Simulation summary

According to PET-OMat-S (machine-learned potential), Al4In8P6Sb5As (space group Cm, no. 8) has a mixing enthalpy with respect to P3m1 In4Al2P3As3 and P3m1 In4Al2P3Sb3 of 3.220 meV atom⁻¹.